DFT results

compound, case, method, remark, result
gallium interstitial in amorphous Ta50Si20N30, "relaxed from the largest voids, site-averaged", PBEsol on r2SCAN geometries, the same calculation in r2SCAN missed its lab check; a learned potential made the glass; single hops understate the barrier to diffusion, lowest barrier for a single hop 1.29 eV; saddle-point energy of the lowest-barrier hop relative to bulk Ga 2.01 eV
hafnium interstitial in amorphous Ta75Si25, "relaxed from the largest voids, site-averaged", PBEsol on r2SCAN geometries, the same calculation in r2SCAN missed its lab check; a learned potential made the glass; single hops understate the barrier to diffusion, lowest barrier for a single hop 1.58 eV; saddle-point energy of the lowest-barrier hop relative to bulk Hf 3.20 eV
zirconium interstitial in amorphous Ni50Ta50, "relaxed from the largest voids, site-averaged", r²SCAN, this method missed its lab check; a learned potential made the glass; single hops understate the barrier to diffusion, lowest barrier for a single hop 1.71 eV
rhenium interstitial in amorphous Cu50Zr50, "relaxed from the largest voids, site-averaged", r²SCAN, this method missed its lab check; a learned potential made the glass; single hops understate the barrier to diffusion, lowest barrier for a single hop 0.82 eV
germanium interstitial in amorphous WSi2, "relaxed from the largest voids, site-averaged", r²SCAN, this method missed its lab check; a learned potential made the glass; other atoms move most in some hops; single hops understate the barrier to diffusion, lowest barrier for a single hop 0.85 eV; saddle-point energy of the lowest-barrier hop relative to bulk Ge 2.05 eV
potassium interstitial in amorphous TaC, "relaxed from the largest voids, site-averaged", PBEsol on r2SCAN geometries, the same calculation in r2SCAN missed its lab check; a learned potential made the glass; the glass settled further at some sites; other atoms move most in some hops; single hops understate the barrier to diffusion, lowest barrier for a single hop 2.40 eV
silver interstitial in amorphous Zr41Si11N48, "relaxed from the largest voids, site-averaged", RPBE on r2SCAN geometries, the same calculation in r2SCAN missed its lab check; a learned potential made the glass; single hops understate the barrier to diffusion, lowest barrier for a single hop 0.85 eV; saddle-point energy of the lowest-barrier hop relative to bulk Ag 2.10 eV
platinum interstitial in amorphous Cu50Zr50, "relaxed from the largest voids, site-averaged", PBEsol on r2SCAN geometries, the same calculation in r2SCAN missed its lab check; a learned potential made the glass; other atoms move most in some hops; single hops understate the barrier to diffusion, lowest barrier for a single hop 0.90 eV
an extra Ta atom in amorphous ZrB2, "relaxed from the largest voids, mean over sites", r²SCAN, this method missed its lab check; a learned potential made the glass; other atoms move most in some hops; single hops understate the barrier to diffusion, lowest barrier for a single hop 2.63 eV; saddle-point energy of the lowest-barrier hop relative to bulk Ta 3.05 eV
boron interstitial in amorphous Ru70Ta30, "relaxed from the largest voids, site-averaged", PBEsol on r2SCAN geometries, the same calculation in r2SCAN missed its lab check; a learned potential made the glass; single hops understate the barrier to diffusion, lowest barrier for a single hop 1.13 eV
rhenium interstitial in amorphous ZrB2, "relaxed from the largest voids, site-averaged", RPBE on r2SCAN geometries, the same calculation in r2SCAN missed its lab check; a learned potential made the glass; single hops understate the barrier to diffusion, lowest barrier for a single hop 2.88 eV; saddle-point energy of the lowest-barrier hop relative to bulk Re 2.92 eV
tantalum interstitial in amorphous Cu50Zr50, "relaxed from the largest voids, site-averaged", RPBE on r2SCAN geometries, the same calculation in r2SCAN missed its lab check; a learned potential made the glass; single hops understate the barrier to diffusion, lowest barrier for a single hop 0.84 eV
phosphorus interstitial in amorphous Mo2C, "relaxed from the largest voids, site-averaged", r²SCAN, this method missed its lab check; a learned potential made the glass; single hops understate the barrier to diffusion, lowest barrier for a single hop 1.38 eV; saddle-point energy of the lowest-barrier hop relative to bulk P 1.11 eV
zinc interstitial in amorphous TaB2, "relaxed from the largest voids, site-averaged", RPBE on r2SCAN geometries, the same calculation in r2SCAN missed its lab check; a learned potential made the glass; other atoms move most in some hops; single hops understate the barrier to diffusion, lowest barrier for a single hop 1.51 eV; saddle-point energy of the lowest-barrier hop relative to bulk Zn 2.90 eV
zirconium interstitial in amorphous MoN, "relaxed from the largest voids, site-averaged", r²SCAN, this method missed its lab check; a learned potential made the glass; a lower path may be missing; the glass settled further at some sites; some hops don't start from their lowest state; single hops understate the barrier to diffusion, lowest barrier for a single hop 1.82 eV; saddle-point energy of the lowest-barrier hop relative to bulk Zr -0.79 eV
boron interstitial in amorphous ZrB2, "relaxed from the largest voids, site-averaged", PBEsol on r2SCAN geometries, the same calculation in r2SCAN missed its lab check; a learned potential made the glass; single hops understate the barrier to diffusion, lowest barrier for a single hop 1.28 eV; saddle-point energy of the lowest-barrier hop relative to bulk B 0.74 eV